r2SCAN+rVV10 gives the reaction SiH2Cl2(g) → SiH2Cl* + Cl* (dissociative adsorption; SiH2Cl goes to the P atom and Cl to the Ge atom) at the two atoms of one dimer (bare Ge and bare P) on H/Ge(001)-(2×1), H-covered everywhere but the reaction site (2.56 nm² cell) a Si-P distance at the transition state (a bond that the reaction forms) of 2.45 Å, a Cl-Ge distance at the transition state (a bond that the reaction forms) of 3.49 Å, a Si-Cl distance at the transition state (a bond that the reaction breaks) of 2.16 Å and a lower bound on the transition state's imaginary frequency of 67 cm-1. r2SCAN+rVV10 predicts that Cu_6/Si(100)-p(2×2), clean, asymmetric dimers (lowest form found, unreacted with the surface) (remark: this method missed its lab check; may include a change of the surface itself; an atom lies within the surface; includes the cost of raising sunken adatoms to the surface; the intact adatom is only metastable) has a binding energy per atom against isolated adatoms (positive if bound) of 0.16 eV. DFT-r2SCAN gives an extra Br atom in amorphous Ti42Si8N50 (in one cell, at the most stable site, with nearby atoms Ti 2.50, Ti 2.60, Ti 2.71, Ti 2.84, Ti 3.12 Å away) (remark: a most stable site has a host atom moved to another place, and a lower one may have been missed; a learned potential made the glass) a Bader charge of Br of -0.74 e, a rough partial volume of Br of 13.5 Å³ and a largest displacement of a host atom (one of N) of 2.22 Å. r2SCAN+rVV10//rev-vdW-DF2 predicts that PF<sub>3</sub> on Al/Ru-terminated RuAl(110) (remark: the same calculation in rev-vdW-DF2 missed its lab check; the slab's lower magnetic state isn't used) has an adsorption energy (negative if bound) of -2.42 eV and a formation energy (against HF(g), PH3(g) and H2(g)) of -3.82 eV. PBEsol on HSE06 geometries predicts that the S<sub>O</sub>–Zr<sub>Hf</sub> center in monoclinic HfO<sub>2</sub> (charge -1, spin 1/2, on the O site with 3 Hf at a mean 2.08 Å, about C1 symmetry, nucleus: Hf with 7 O at 2.05 to 2.26 Å, 5.6 Å from the atom with the most spin) (remark: hardly checked against measurements for such a metal; the isotropic part lacks core polarization) has an isotropic ¹⁷⁷Hf hyperfine coupling a of 9.67 MHz and an axial ¹⁷⁷Hf hyperfine coupling b (A∥ = a + 2b) of -0.25 MHz. optB88-vdW//rev-vdW-DF2 predicts that HCOOH* to HCO* + OH* conversion on a chd-precovered Ru(0001) surface (1.9 chd per nm²) (1.59 nm² cell, chd: 1,3-cyclohexadiene) (remark: the same calculation in rev-vdW-DF2 missed its lab check on clean surfaces' barriers; any barrier to entering the layer is left out) has an energy of the transition state relative to the gas-phase reactant of -0.63 eV. rev-vdW-DF2 predicts that H<sub>2</sub>O on Rh(111) in the presence of preadsorbed acac (1.9 ligands/nm²) (1.57 nm² cell, acac: acetylacetonate) has a shortest bond from adsorbate O to surface Rh of 2.23 Å and a longest O-H bond length within the adsorbate of 1.02 Å. LC-ωPBE-D3(BJ)/SMD//B3LYP-D4 predicts that the aqueous cleavage of the Si-N bond of Si(NH2)3-NH2 (a cluster model of silicon nitride) by water (1 further explicit water, in pure water, associative path) (remark: this method missed its lab check; ωB97M-V's Si-N barriers are far below those from measured etch rates) has a Gibbs energy barrier at 25 °C (largest rise from the reactants or any minimum reached first) of 87.2 kJ/mol and a log10 of the Eyring rate per bond in s⁻¹ (25 °C, in pure water) of -2.5. r2SCAN+rVV10 predicts that P21/c ZrO<sub>2</sub> with 12.5% of the cations replaced by Al, charge-balanced by O vacancies at 3.12% site concentration (clamped to the polar phase's (001) plane at -2% biaxial strain, in its own lowest orientation, one quasi-random Zr28Al4O62 cell) has a mean Born effective charge of Al of 3.42 e, a mean Born effective charge of Zr of 5.19 e and a mean Born effective charge of O of -2.57 e. DFT-r2SCAN predicts that Al on Si's site near the interface of SiO2 on the polar faces of Al0.25Ga0.75N (1.9 Å into the amorphous SiO2 from interface 2, the N face, (000-1), of Al0.25Ga0.75N against SiO2, at a site bonded to 1 N + 3 O) (remark: one site in one model; includes a wider rearrangement of the stack; involves a charge at which the stack's own anions bond to each other; the same calculation in HSE06 missed its lab check) has a transition level above valence band of Al0.25Ga0.75N (+1/0) of 0.26 eV. DFT-r2SCAN predicts that the V<sub>Si</sub>–H<sub>i</sub> center in β-Si<sub>3</sub>N<sub>4</sub> (P6<sub>3</sub>/m) (net spin 0 μB at charge -1 and 1 μB at charge -2, in a metastable form at charge -2) (remark: one charge is never the lowest (negative U); one vibration describes it poorly; from an extrapolated curve; such barriers missed their lab check, and real ones can be far lower) has a classical capture barrier from the configuration-coordinate curves (hole capture at charge -2) of 0.01 eV and a Marcus capture barrier (hole capture at charge -2) of 0.05 eV. RPBE at r2SCAN's lattice gives the P<sub>N</sub>–F<sub>i</sub> center in GaN (charge +1, Cs symmetry) a bond length F-P (at the defect) of 1.699 Å. DFT-r2SCAN gives an O atom (bonded to 1 Ga and 3 Zn; to 1 Ga and 2 Zn without the defect; 3.11 Å from the defect) at an O vacancy (charge +2; the missing O was bonded to 1 In, 1 Ga and 1 Zn; nearest metals Ga at 2.0 Å, Zn at 2.3 Å, In at 2.8 Å, Ga at 3.1 Å and Zn at 3.1 Å) in amorphous In-Ga-Zn oxide (In:Ga:Zn = 1:4:1) (remark: such values missed their lab check; a learned potential made the glass; includes a lasting rearrangement of the glass) a quadrupole coupling C_Q of ¹⁷O of -2.50 MHz and a field-gradient asymmetry η of 0.61. DFT-HSE06 predicts that a Ga vacancy near the interface between HfO<sub>2</sub> and GaN(0001) (6.1 Å into the GaN from interface 1, the Ga face, (0001), of GaN against HfO2, at a site bonded to 4 N) (remark: one site in one model; a metastable level; the defect moves or rebonds away from this site; a broken-symmetry spin state; this method missed its lab check; includes rebonding) has a vertical level above valence band of GaN (charge +2 to +1) of 2.05 eV, a relaxation energy after the vertical transition (charge +2 to +1) of 0.71 eV and a mass-weighted displacement ΔQ between the charge states (+2/+1) of 12.4 amu^½ Å. CCSD(T)//ωB97X-D3(BJ) gives the gas-phase protolysis SiHFI2 + HF → SiF2I2 + H2 (remark: the same calculation in ωB97M-V missed its lab check on activation energies; its basis overbinds saddles with such heavy atoms, so the barrier is probably too low) an activation enthalpy at 298 K (from separated reactants, singlet path) of 143.1 kJ/mol. binary-encounter-Bethe (BEB) theory on G0W0 levels//ωB97X-D3(BJ) predicts that gaseous PtF (name: platinum monofluoride) (remark: not checked against measurements) has a total electron-impact ionization cross section at 70 eV of 8.58 Å², a total electron-impact ionization cross section at 100 eV of 8.55 Å², a total electron-impact ionization cross section at 200 eV of 7.16 Å², a total electron-impact ionization cross section at 500 eV of 4.43 Å² and a total electron-impact ionization cross section at 1000 eV of 2.75 Å². r2SCAN+rVV10 gives the Ir(111)/Pca2_1-Hf<sub>0.5</sub>Zr<sub>0.5</sub>O<sub>2</sub>(111)/Ir(111) junction in short circuit (6 cation planes thick, ordered alloy, fcc Ir strained to fit the film, abrupt single-domain model, polarization counted from cubic fluorite, polarized from bottom to top, with one O vacancy in the outermost layer at the top interface, one per 45 Å², neutral cell, planes counted from the interface that the polarization points away from) (remark: not checked against measurements) a mean cation Bader charge in cation plane 1 of 2.60 e, a mean cation Bader charge in cation plane 2 of 2.67 e, a mean cation Bader charge in cation plane 3 of 2.67 e, a mean cation Bader charge in cation plane 4 of 2.67 e, a mean cation Bader charge in cation plane 5 of 2.67 e and a mean cation Bader charge in cation plane 6 of 2.47 e. RPBE on r2SCAN geometries predicts that tin diffusing by the vacancy mechanism in AlIr (Pm-3m) (starting from Sn on Ir's site and a vacancy of Ir, whose lowest pair has Sn moved to Al's site) (remark: the same calculation in r2SCAN missed its lab check; may not be converged with the cell's size) has an activation energy of diffusion at a fixed vacancy concentration of 3.51 eV. DFT-r2SCAN gives an extra Zn atom in hydrogenated amorphous silicon, with 10% H (charge 0, mean over cells) (remark: not checked against measurements; a learned potential made the glass; a saddle is unconfirmed; a lower path may be missing; may be too low, as a lower state was found) a barrier to migrate 10 Å from its lowest site of 1.91 eV. HSE06 on r2SCAN geometries predicts that a Ga atom (bonded to 5 O; to 4 O without the defect; 3.68 Å from the defect) at an O vacancy holding one H (charge +1; as H on metal; the missing O was bonded to 3 Ga; nearest metals Ga at 1.8 Å, Ga at 2.0 Å, Ga at 2.1 Å, Ga at 3.1 Å and Ga at 3.6 Å) in amorphous InGaO_x (In/Ga = 1/5) (remark: such values missed their lab check; a learned potential made the glass) has a quadrupole coupling C_Q of ⁷¹Ga of 29.6 MHz. DFT-r2SCAN predicts that (100) cleavage through a layer of substitutional Te on Cu sites in Cu (Fm-3m) (3.92 Te per nm² or 1 per 4 primitive cells of the plane, neutral cell, cut between atomic planes 1.79 Å apart) has a traction (at a rigid opening of 0.25 Å) of 12.6 GPa, a traction (at a rigid opening of 0.45 Å) of 15.6 GPa, a traction (at a rigid opening of 0.53 Å) of 15.8 GPa, a traction (at a rigid opening of 0.65 Å) of 15.4 GPa, a traction (at a rigid opening of 0.9 Å) of 13.1 GPa and a traction (at a rigid opening of 1.4 Å) of 8.05 GPa. ωB97M-V//ωB97X-D3(BJ) predicts that the vapor-phase protolysis NiCl<sub>2</sub> + CH<sub>3</sub>C(O)OH -> Ni(CH<sub>3</sub>C(O)O)Cl + HCl (remark: this method missed its lab check on transition metals' reaction enthalpies) has a reaction enthalpy at 298 K of -7.0 kJ/mol, a Gibbs energy of reaction at 100 °C and 1 bar of -6.3 kJ/mol, a Gibbs energy of reaction at 200 °C and 1 bar of -6.0 kJ/mol, a Gibbs energy of reaction at 300 °C and 1 bar of -5.7 kJ/mol and a Gibbs energy of reaction at 400 °C and 1 bar of -5.5 kJ/mol. r2SCAN+rVV10 gives initially bare AlN(10-10), after adsorbing 9.7 HCl per nm² (0.93 nm² cell) (remark: a rebuilt layer, which a real surface needn't reach; from a provisional projection) a mean ICOHP of the intact back bonds to N before the modification (surface Al bonded to 1 Cl of the added atoms) of -6.41 eV and a mean ICOHP of the intact back bonds to N after the modification (surface Al bonded to 1 Cl of the added atoms) of -5.37 eV. DFT-r2SCAN gives an added Nb atom in a-Ni<sub>55</sub>W<sub>45</sub> (relaxed from the largest voids, mean over sites) (remark: a learned potential made the glass) a Bader charge of Nb (at rest) of 1.04 e, a Bader volume of Nb (at rest) of 13.2 Å³, a magnetic moment of Nb (at rest) of 0 μB and a distance from Nb to its nearest atom (at rest) of 2.45 Å.